Simulation summary

Crystal	Symmetry	System	Theory	Result
RuNiSi	Pnma, no. 62	(100) surface, 8.2 Å thick film	DFT-LDA	density of states within about 0.2 eV of the Fermi energy 1.092 states/eV per atom
CaMgLa4Se6	P2/m	-	GGA-PBEsol	calculated bandgap 0.00 eV